compound	space group	functional	remark	E_mix (ref. YCo2SiAs and YCo2GeAs, both I4mm) [meV atom⁻¹]
orthorhombic As2Co4GeSiY2	Amm2, #38	WC	doubtful: it includes the strain energy of another functional's geometry	0.074